- H interstitial in amorphous Ga-Sn-Zn-O (Ga:Sn:Zn = 1:2:4), mean over 3 sites with 1 Ga + 1 Zn around the site, Fermi level at the conduction band minimum, against ½H2: HSE (remark: a learned potential made the glass; not checked against measurements) formation energy (charge -1, counting only the hydride at -1) 0.93 eV
- amorphous indium gallium zinc oxide with an atomic ratio of In:Ga:Zn = 2:1:3, Zn atom (bonded to 4 O; 3.94 Å from the defect) at an O vacancy with one H 2.6 Å away (charge -1; as H on metal; the missing O was bonded to 3 In and 1 Zn; the metals nearest to the vacant site are In at 1.8 Å, Zn at 2.3 Å, In at 2.3 Å, In at 2.6 Å and Zn at 2.8 Å): LAK on r2SCAN geometries (remark: such values missed their lab check; a learned potential made the glass; it may ionize in a larger cell; metals trap two of the electrons, and in HSE06 such forms are almost never as stable as charge +1) quadrupole coupling C_Q of ⁶⁷Zn 23.9 MHz
- zircon (ZrSiO4), complex of Y at the Zr position and an O vacancy, charge 0, spin 1/2, about Cs symmetry, nucleus: O with 1 Si at 1.63 Å and 2 Zr at 2.13 to 2.32 Å, 3.31 Å from the atom with the most spin, mean of 2 alike: PBEsol on HSE06 geometries (remark: this charge is never the stable one) isotropic ¹⁷O hyperfine coupling a -2.78 MHz, axial ¹⁷O hyperfine coupling b (A∥ = a + 2b) -1.66 MHz, net spin on the atom (in its Voronoi cell) 0.020 electrons
- amorphous In-Zn oxide (In:Zn = 5:1), In atom (with a share of the trapped electrons; neighbours O at 2.02, 2.16 and 2.29 Å; nearest metal In at 2.89 Å; 2.79 Å from the defect) at interstitial H (charge -1; as a hydroxyl; nearest metals Zn at 2.6 Å, In at 2.6 Å, In at 2.7 Å, In at 2.8 Å and In at 2.8 Å): HSE06 on r2SCAN geometries (remark: such values missed their lab check, which had only other elements; a learned potential made the glass; it may ionize in a larger cell; metals trap two of the electrons, and in HSE06 such forms are almost never as stable as charge +1; includes a lasting rearrangement of the glass) quadrupole coupling C_Q of ¹¹⁵In -447 MHz, field-gradient asymmetry η 0.74
- amorphous Ga2O3, one triplet O2 molecule, at one cell's lowest site, centred 0.79 Å from the nearest atom of the undisturbed glass, closest contact O to O 2.45 Å: r2SCAN on r2SCAN+rVV10 geometries (remark: not checked against measurements; a learned potential made the glass; bonds of the glass change; the search can miss sites where the gas takes an electron or reacts) solution energy (from the free gas, negative if bound) 0.92 eV
- threefold-coordinated Ge with two Si and one Ge neighbours and an unpaired dangling bond, near SiO2 on relaxed Si0.75Ge0.25(001), 0.9 Å into the Si0.75Ge0.25 from interface 1, total charge 0, reaction: Ge• + HF → Ge-F + H: HISS (remark: one path at one site in one model; the released atom ends up bonded, not free; the products have a lower arrangement; not checked against measurements) energy of the final state relative to the neutral dangling bond alone and HF in the gas 0.51 eV
- β-Si3N4(0001) with 6.0 NH2 and 6.0 NH per nm², band of the Si-H stretch of SiH bonded to two Cl and N (one mode per cell) at the reacting site after the step N-H* + SiHCl3 → N-SiHCl2* + HCl, 1.5 nm² cell: r2SCAN+rVV10 (remark: the product may have lower forms) mean length of the stretching bonds 1.471 Å, Cartesian force constant between the bond's two atoms (along the bond) 17.5 eV/Å²
- thermal atomic layer deposition of Cu on Cu(111) using [CuCl]3 and H2O, doses: 10 Pa for 2 s then 100 Pa for 10 s, with 5 s purges: a mean-field microkinetic model on rev-vdW-DF2 (worse than guessing on published processes) (remark: this model missed its lab check; growth may be false or begin too cold, as the functionals may put it too far downhill; saturation is unsure, as dense layers rebuild the surface; self-limited growth, with solid Cu2O favoured) net Cu growth per cycle (400 °C) 0.45 atoms/nm²